native cobalt oxide, modelled as wurtzite CoO(0001) with 5.7 bridging OH/nm², bis(ethylcyclopentadienyl)ruthenium adsorbed on a full inhibitor layer of 3-hexyne (bound by hexyne + H* → C6H11*; 2.8 per nm²), 1.40 nm² cell; transition-state theory on HSE06-D3(BJ)//r2SCAN+rVV10 (remark: not checked against measurements; with estimated vibrations); decadic logarithm of the molecular desorption rate constant in s⁻¹ at 150 °C 11.8
bare TiN(100) slab, reaction Mo(cht)(CO)3 → Mo(cht)(CO)2* + CO* (and then CO leaves to the gas; Mo(cht)(CO)3 = tricarbonyl(cycloheptatriene)molybdenum) at a full inhibitor layer of bis(dimethylamino)dimethylsilane (bound by SiMe2(NMe2)2 → SiC4H12N* + C2H6N*; 1.1 per nm²), less one molecule per cell,, 1.78 nm² cell, gas at 10 Pa; transition-state theory on optB88-vdW//r2SCAN+rVV10 (remark: not checked against measurements; a spectator ligand has slipped on or left its metal; with estimated vibrations); log10 of the site-normalized net reaction rate in s⁻¹ at 150 °C, with competing channels neglected 4.2; log10 of the site-normalized net reaction rate in s⁻¹ at 250 °C, with competing channels neglected 4.1; log10 of the site-normalized net reaction rate in s⁻¹ at 350 °C, with competing channels neglected 4.1
bare cubic TaN(100), distorted, reaction Hf(NMe2)4 → Hf(NMe2)3* + NMe2* (Hf(NMe2)4 = tetrakis(dimethylamido)hafnium), 1.54 nm² cell, gas at 10 Pa; transition-state theory on optB88-vdW//r2SCAN+rVV10 (remark: r2SCAN+rVV10 missed its lab check on sticking probabilities; a structure isn't fully relaxed; includes a rearrangement of the surface; its electronic state is in doubt; the ideal slab's distortion is peculiar to this cell; with estimated vibrations); log10 of the surface reaction rate constant relative to the adsorbed state, k in s⁻¹, T = 250 °C 4.5
bare Ru(0001), reaction Ta(NMe2)5 → Ta(NMe2)4* + NMe2* (Ta(NMe2)5 = pentakis(dimethylamido)tantalum) at a full inhibitor layer of bis(dimethylamino)dimethylsilane (bound by SiMe2(NMe2)2 → SiC6H17N2* + ½ H2; 1.9 per nm²), less one molecule per cell,, 1.57 nm² cell; r2SCAN+rVV10 (remark: not checked against measurements; the inhibitors move aside, over an unknown barrier; the top may be a constrained point on the way into the layer); apparent barrier (transition state vs. separated reactants) 0.28 eV; inhibitor-induced shift in transition-state energy (inhibited minus uninhibited surface, each at its best site) 2.60 eV
Si(100)-(2×1), with one NH2 and one H on each dimer, and every NH2 on the same side of the row, reaction [C4H9S]* + Ru(EtCp)2 → EtCp* + [C4H9S]Ru(EtCp) (Ru(EtCp)2 = bis(ethylcyclopentadienyl)ruthenium) at a full inhibitor layer of butanethiol (bound by BuSH + NH2* → C4H9S* + NH3; 3.4 per nm²), 1.18 nm² cell, gas at 10 Pa; transition-state theory on rev-vdW-DF2//r2SCAN+rVV10 (remark: not checked against measurements; from a constrained structure, not a true saddle; the final products' energy is unknown; with estimated vibrations); log10 of the site-normalized net reaction rate in s⁻¹ at 150 °C, with competing channels neglected -55.2; log10 of the site-normalized net reaction rate in s⁻¹ at 250 °C, with competing channels neglected -45.3; log10 of the site-normalized net reaction rate in s⁻¹ at 350 °C, with competing channels neglected -38.6
a-HfO$_{2}$ (6.7 OH/nm²), acetone adsorbed, 1.19 nm² cell; r2SCAN+rVV10 (remark: one patch of a glass that a learned potential made); dipole moment change per cell upon adsorption (positive end outward = positive) 0.33 e Å; ΔE$_{ZPE}$ of adsorption 0.05 eV; harmonic adsorption entropy at 250 °C and 1 bar -171 J/(mol K)
clean W(110), reaction C3H7O* + H2O → iPrOH + OH* at a full inhibitor layer of isopropanol (bound by iPrOH → C3H7O* + ½ H2; 4.0 per nm²), 1.48 nm² cell, gas at 10 Pa; transition-state theory on optB88-vdW//r2SCAN+rVV10 (remark: r2SCAN+rVV10 missed its lab check on layers' densities and losses; the top comes before the co-reactant splits); base-10 logarithm of the reverse rate coefficient in s⁻¹ at 250 °C 11.1; base-10 logarithm of the reactive sticking coefficient, 250 °C -5.0
NH$_{2}$/NH-terminated amorphous Si$_{3}$N$_{4}$ (4.3 NH$_{2}$/nm², 4.3 NH/nm²), dicobalt hexacarbonyl tert-butylacetylene adsorbed, 1.16 nm² cell, gas at 10 Pa; transition-state theory on ωB97M-V//r2SCAN+rVV10 (remark: not checked against measurements; a lower, reacted state exists; its electronic state is in doubt; one patch of a glass that a learned potential made; the slab has a lower form); log10 of the equilibrium fractional coverage of the molecular (non-dissociated) precursor state at 250 °C, ignoring its reactions -5.9
hydroxylated (0001) face of hexagonal wurtzite ZnO with OH in bridging positions at 5.6 groups per nm², reaction O-H* + Ru(EtCp)2 → O-Ru(EtCp)* + EtCpH (Ru(EtCp)2 = bis(ethylcyclopentadienyl)ruthenium) at a full inhibitor layer of butanethiol (bound by BuSH + OH* → C4H9S* + H2O; 5.5 per nm²), less one molecule per cell,, 1.44 nm² cell, gas at 10 Pa; transition-state theory on optB88-vdW//r2SCAN+rVV10 (remark: not checked against measurements; from a constrained structure, not a true saddle; the polar slab has an unscreened field; with estimated vibrations); Arrhenius activation energy of the reaction from the adsorbed state at 250 °C 4.53 eV; log10 of the surface reaction rate constant relative to the adsorbed state, k in s⁻¹, T = 250 °C -30.7; base-10 logarithm of the reactive sticking coefficient, 250 °C -42.6
clean Cu(110), reaction Ru(tmm)(CO)3 → Ru(CO)3* + tmm* (Ru(tmm)(CO)3 = tricarbonyl(trimethylenemethane)ruthenium) at a full inhibitor layer of (dimethylamino)trimethylsilane (bound by SiMe3(NMe2) → SiC5H14N* + ½ H2; 1.9 per nm²), less one molecule per cell,, 1.08 nm² cell, gas at 10 Pa; transition-state theory on rev-vdW-DF2//r2SCAN+rVV10 (remark: not checked against measurements; from a constrained structure, not a true saddle; with estimated vibrations); Arrhenius activation energy of the reaction from the adsorbed state at 250 °C 0.85 eV; log10 of the surface reaction rate constant relative to the adsorbed state, k in s⁻¹, T = 250 °C 4.9; base-10 logarithm of the reverse rate coefficient in s⁻¹ at 250 °C 2.2; log₁₀ of the forward reaction rate per surface site (s⁻¹) at 250 °C, back reaction ignored 4.1
a-Al$_{2}$O$_{3}$ (7.2 OH/nm²), reaction O-H* + MoO2(acac)2 → O-MoO2(acac)* + Hacac (MoO2(acac)2 = bis(acetylacetonato)dioxomolybdenum) at a full inhibitor layer of acetic acid (bound by AcOH + OH* → C2H3O2* + H2O; 5.4 per nm²), 1.11 nm² cell; ωB97M-V//r2SCAN+rVV10 (remark: not checked against measurements; one patch of a glass that a learned potential made; the inhibitors move aside, over an unknown barrier; the reference layer relaxed to a lower form; the slab has a lower form); apparent barrier (transition state vs. separated reactants) 1.65 eV; adsorbed-product state energy with respect to the isolated reactants 0.88 eV; ΔE, separated reactants → separated products 0.49 eV
W native oxide, modeled as a-WO$_{3}$ with 4.1 OH/nm², reaction Ru(chd)(CO)3 → Ru(chd)(CO)2* + CO (Ru(chd)(CO)3 = tricarbonyl(1,3-cyclohexadiene)ruthenium), 1.46 nm² cell, gas at 10 Pa; transition-state theory on optB88-vdW//r2SCAN+rVV10 (remark: not checked against measurements; one patch of a glass that a learned potential made); Arrhenius activation energy for desorption of the gaseous product at 250 °C 0.22 eV; log10 of the rate coefficient for desorption of the gaseous product in s⁻¹ at 250 °C 11.7
bare TiC(100) slab, bis(ethylcyclopentadienyl)ruthenium adsorbed on a full inhibitor layer of butanethiol (bound by BuSH → C4H9S* + H*; 2.5 per nm²), less one molecule per cell,, 1.21 nm² cell, gas at 10 Pa; transition-state theory on rev-vdW-DF2//r2SCAN+rVV10 (remark: not checked against measurements; with estimated vibrations); log10 of the equilibrium fractional coverage of the molecular (non-dissociated) precursor state at 250 °C, ignoring its reactions -4.8
clean Mo(110), WCl5 adsorbed, 1.12 nm² cell; r2SCAN+rVV10; minimum W(molecule)–Mo(surface) distance 2.59 Å; minimum Cl(molecule)–Mo(surface) distance 2.42 Å; maximum W-Cl bond strain in the molecule on adsorption 14 %; adsorbate net charge from Bader analysis -1.69 e
hydroxylated monoclinic ZrO2(-111), with 4.5 bridging OH per nm², carrying the product of O-H* + Ru(PhEt)(Et-chd) → O-Ru(PhEt)(Et-chd·H)*, reaction Ru(PhEt)(Et-chd·H)* + H2 → RuH(PhEt)* + Et-chd·H2, 1.33 nm² cell; optB88-vdW//r2SCAN+rVV10 (remark: not checked against measurements; a lower path may exist; its electronic state is in doubt; the saddle may be that of another motion); activation barrier from the adsorbed state 1.44 eV; apparent barrier (transition state vs. separated reactants) 1.21 eV
bare CoSi$_{2}$(111) with the surface stacking sequence Si/Co/Si, reaction MoCl5 → MoCl4* + Cl*, 1.10 nm² cell; RPBE//r2SCAN+rVV10 (remark: r2SCAN+rVV10 missed its lab check on barriers; a lower, reacted state exists); activation barrier from the adsorbed state 0.06 eV
GaN(0001) with 0.75 ML OH + 0.25 ML H$_{2}$O on the surface Ga atoms, reaction O-H* + MoO2Cl2 → O-MoO2Cl* + HCl, 1.05 nm² cell; ωB97M-V//r2SCAN+rVV10 (remark: r2SCAN+rVV10 missed its lab check on barriers; a lower path may exist; other bonds change too; the polar slab has an unscreened field; the slab has a lower form); apparent barrier (transition state vs. separated reactants) -0.22 eV
clean Co(0001), reaction CoCp(CO)2 → Co(C5H5)(CO)* + CO* (CoCp(CO)2 = dicarbonyl(cyclopentadienyl)cobalt) at a full inhibitor layer of acetylacetone (enol) (bound by Hacac → C5H7O2* + ½ H2; 2.7 per nm²), 1.47 nm² cell; r2SCAN+rVV10 (remark: not checked against measurements; the inhibitors move aside, over an unknown barrier); adsorbed-product state energy with respect to the isolated reactants -0.84 eV
a-SiO$_{2}$ (4.1 OH/nm²), reaction [C8H18O3P]* + Ru(tmm)(CO)3 → [C8H18O3P]Ru(tmm)(CO)2* + CO (Ru(tmm)(CO)3 = tricarbonyl(trimethylenemethane)ruthenium) at a full inhibitor layer of octylphosphonic acid (bound by OctPO3H2 + OH* → PC8H18O3* + H2O; 4.1 per nm²), less one molecule per cell,, 1.45 nm² cell; r2SCAN+rVV10 (remark: not checked against measurements; an unconfirmed saddle; one patch of a glass that a learned potential made; the reference layer relaxed to a lower form; the slab has a lower form); apparent barrier (transition state vs. separated reactants) 1.70 eV; activation barrier from the adsorbed state 2.26 eV
disordered RuO2 layer on Ru(0001), with 3.8 OH per nm² (a model of ruthenium's native oxide) versus amorphous Si3N4 with 4.3 NH2 and 4.3 NH per nm², initial uptake of tris(acetylacetonato)ruthenium with no inhibitor, precursor at 10 Pa; transition-state theory on optB88-vdW//r2SCAN+rVV10 (no better than guessing on published processes) (remark: r2SCAN+rVV10 missed its lab check on sticking probabilities; first steps on ideal surfaces, not a film's selectivity; one patch of a glass that a learned potential made; the limits are for a further step that takes 1 s or no time; the slab has a lower form; this approach missed its lab check on selectivity; uptake on oxidised Ru may be too low); lower end of the estimated range of log10 of the oxidised Ru versus Si$_{3}$N$_{4}$ uptake-rate ratio at 150 °C 9.2; upper limit of log10 of the uptake rate on oxidised Ru over that on Si$_{3}$N$_{4}$ at 150 °C 10.5
amorphous MoO$_{3}$ with an OH density of 4.1 nm⁻², as a model of native Mo oxide, reaction C6H11* + H2O → C6H12O + H* at a full inhibitor layer of 3-hexyne (bound by hexyne + H* → C6H11*; 2.7 per nm²), 1.46 nm² cell; optB88-vdW//r2SCAN+rVV10 (remark: r2SCAN+rVV10 missed its lab check on layers' densities and losses; one patch of a glass that a learned potential made); ΔE, separated reactants → separated products 0.80 eV
model Ru native oxide: disordered RuO$_{2}$ overlayer on Ru(0001), 3.8 OH per nm², reaction O-H* + Ru(tmm)(CO)3 → O-Ru(CO)3(tmm·H)* (Ru(tmm)(CO)3 = tricarbonyl(trimethylenemethane)ruthenium) at a full inhibitor layer of butylphosphonic acid (bound by BuPO3H2 + OH* → PC4H10O3* + H2O; 3.8 per nm²), less one molecule per cell,, 1.57 nm² cell, gas at 10 Pa; transition-state theory on optB88-vdW//r2SCAN+rVV10 (remark: not checked against measurements; a surface atom is drawn up, over an unknown barrier; from a constrained structure, not a true saddle; its electronic state is in doubt; one patch of a glass that a learned potential made; the final products' energy is unknown; the reference layer relaxed to a lower form; with estimated vibrations); log10 of the site-normalized net reaction rate in s⁻¹ at 150 °C, with competing channels neglected -32.9; log10 of the site-normalized net reaction rate in s⁻¹ at 250 °C, with competing channels neglected -26.8; log10 of the site-normalized net reaction rate in s⁻¹ at 350 °C, with competing channels neglected -22.7
clean Pt(111), reaction [C2H3O2]* + Ru(tmm)(CO)3 → [C2H3O2]Ru(tmm)(CO)2* + CO (Ru(tmm)(CO)3 = tricarbonyl(trimethylenemethane)ruthenium) at a full inhibitor layer of acetic acid (bound by AcOH → C2H3O2* + ½ H2; 7.2 per nm²), 1.67 nm² cell; r2SCAN+rVV10 (remark: an unconfirmed saddle); Ru–O distance between the reacting atoms in the transition state 2.72 Å; Ru–C distance between the reacting atoms in the transition state 2.64 Å
bare NiSi(010), in the setting Pnma, whose b is the shortest axis, reaction Hf(NMe2)4 → C8H23HfN4* + H* (by C-H scission; Hf(NMe2)4 = tetrakis(dimethylamido)hafnium) at a full inhibitor layer of butanethiol (bound by BuSH → C4H9S* + H*; 4.4 per nm²), less one molecule per cell,, 1.13 nm² cell, gas at 10 Pa; transition-state theory on rev-vdW-DF2//r2SCAN+rVV10 (remark: not checked against measurements; crowded by its periodic images; the inhibitors move aside, over an unknown barrier; the reference layer relaxed to a lower form; the slab has a lower form; with estimated vibrations); log10 of the surface reaction rate constant relative to the adsorbed state, k in s⁻¹, T = 250 °C -11.0